compound & space group & system & theory & remark & net magnetic moment [μB per atom] \\
\hline
Fe4Pt3Pd2 & C2/m & - & vdW-DF-cx & - & 1.52 \\
scheelite-type NdAsO4 & - & - & PBEsol & - & 0.50 \\
Ti2CrGa2 & P4/mbm & - & TM & - & 0.29 \\
Ni3GeSi & - & slab model of the (11-20) surface, thickness t ≈ 8 Å (ordered-cell indices), V substitution at the outermost Ge sites & r2SCAN & - & 0.18 \\
Co2Pd2Ni(110) surface & I4mm & 3.7 Å slab & HSEsol & - & 1.12 \\
MoMnIrSi & F-43m & (110) surface, 4.2 Å film & vdW-DF & doubtful & 0.60 \\
BaMnFeP2 & I-4m2 & (100) surface, 7.6 Å film & r²SCAN+rVV10 & - & 0.95 \\
FeGeOSe & Pca21 & freestanding sheet, 2 ML & r²SCAN+rVV10 & not the ground state & 1.00 \\